{"formula": "rock-salt tantalum carbide", "case": "600 K", "xc": "DFT-r2SCAN", "cubic anharmonic force as a percentage of the harmonic force at classical thermal displacements": 17, "percentage share of four-phonon interactions in the scattering of heat-conducting phonons": 66, "percentage of κ_lat carried by phonon coherences": 0.00}
{"formula": "double perovskite TaScSr2O6", "sg": "P21/c", "xc": "DFT-r2SCAN", "Sr rms displacement from equilibrium along a, ⟨u_a²⟩^(1/2), at 298 K [Å]": 0.083, "u_rms(Sr) along b at 298 K [Å]": 0.090, "rms displacement of Sr along c at 298 K [Å]": 0.084, "Sc rms displacement from equilibrium along a, ⟨u_a²⟩^(1/2), at 298 K [Å]": 0.061, "u_rms(Sc) along b at 298 K [Å]": 0.060, "rms displacement of Sc along c at 298 K [Å]": 0.061}
{"formula": "olivine-type Mg2GeSe4", "case": "300 K", "xc": "DFT-r2SCAN", "50% thermal conductivity accumulation frequency [cm-1]": 42, "90% thermal conductivity accumulation frequency [cm-1]": 87}
{"formula": "cubic silver(I) oxide", "sg": "Pn-3m", "xc": "HSE06+SOC", "intrinsic thermopower at 600 K with a scattering rate proportional to the density of states [uV/K]": -560, "intrinsic thermopower at 900 K with a scattering rate proportional to the density of states [uV/K]": -485}
{"formula": "NaKS", "sg": "Pnma", "case": "electrons", "xc": "r2SCAN+SOC", "thermoelectric power (TEP) at 300 K with doping of 1e+18 per cubic centimetre [uV/K]": -345, "thermoelectric power (TEP) at 300 K with doping of 1e+19 per cubic centimetre [uV/K]": -161, "thermoelectric power (TEP) at 300 K with doping of 1e+20 per cubic centimetre [uV/K]": -45}
{"formula": "ordered Sn0.75Ge0.25", "sg": "P-4m2", "xc": "PBEsol+SOC", "highest phonon energy ħω_max [meV]": 26}
{"formula": "IrFeSrO5", "sg": "P-1", "xc": "r2SCAN+U", "centroid of the phonon DOS [cm-1]": 346, "Debye temperature from the mean phonon frequency [K]": 665, "largest phonon band gap [cm-1]": 0, "zero-point vibrational energy (ZPVE) [meV atom⁻¹]": 64.4, "specific heat at constant volume at 298 K [J/(g K)]": 0.371}
{"formula": "delafossite CuPrO2", "xc": "DFT-r2SCAN", "wavenumber of the most intense infrared band [cm-1]": 294, "infrared intensity IIR of the strongest IR-active phonon [km/mol]": 1259, "total IR intensity [km/mol]": 2194, "frequency of the highest polar LO mode [cm-1]": 708}
{"formula": "BaCaAs2", "sg": "P-6m2", "xc": "r2SCAN+rVV10", "1D u_rms(Ba) at 298 K [Å]": 0.099, "1D u_rms(Ca) at 298 K [Å]": 0.099, "1D u_rms(As) at 298 K [Å]": 0.102}
{"formula": "GeAs2-type silicon diphosphide", "xc": "r2SCAN+rVV10", "1D u_rms(Si) at 0 K [Å]": 0.050, "1D u_rms(P) at 0 K [Å]": 0.051}
{"formula": "NdN", "sg": "Fm-3m", "case": "holes", "xc": "r2SCAN+SOC", "remark": "The undoped crystal's own electrons and holes change the coefficient by 10 μV/K or more up to 10¹⁹ per cm³ at 300 K, up to 10²⁰ at 600 K and up to 10²⁰ at 900 K, and the second set's often at heavier doping and lower temperature too. Those values, of which some even have their sign reversed, hang on the gap, and on giving electrons and holes the same relaxation time. r2SCAN usually makes a gap too narrow. In the DFT code and without spin-orbit coupling, HSE06 gives these bands a gap of 0.58 eV", "thermoelectric power (TEP) at 900 K with doping of 1e+18 per cubic centimetre [uV/K]": -32, "thermoelectric power (TEP) at 900 K with doping of 1e+19 per cubic centimetre [uV/K]": -16, "thermoelectric power (TEP) at 900 K with doping of 1e+20 per cubic centimetre [uV/K]": 138, "thermoelectric power (TEP) at 900 K with doping of 1e+21 per cubic centimetre [uV/K]": 177}
{"formula": "CuPt-ordered InAs0.5P0.5", "xc": "r2SCAN+rVV10 and r2SCAN", "mean longitudinal optical phonon energy [meV]": 36}